DFT results

[r2SCAN meta-GGA] thortveitite (Sc2Si2O7) (space group C2/m): shortest Si nearest-neighbour distance = 1.610 angstrom, maximum distance from Si to its first-shell neighbors = 1.632 angstrom
[PET-MAD-S 1.6+D3(BJ) (machine-learned potential)] AlSiP (space group P3m1): isotropic average of the lattice thermal conductivity tensor at 300 K = 93.20 W/mK, κ_lat ⊥ c at 300 K = 97.02 W/mK, lattice contribution to the c-axis thermal conductivity at 300 K = 85.55 W/mK, mean κ_lat of the monoisotopic crystal at T = 300 K = 94.69 W/mK
[PET-OMat-S (machine-learned potential)] Mg₃Ni₂Cu (space group Cmmm): E_f = -0.1 eV atom⁻¹
[DFT (PBEsol)] LiBaSb (space group P4/nmm): elastic modulus C44 = 17.55 GPa, Poisson's ratio (Voigt–Reuss–Hill average) = 0.235, longitudinal sound velocity vl (polycrystalline) = 3.503 km/s, shear sound speed (polycrystalline) = 2.062 km/s, Debye temperature from elastic constants = 219.2 K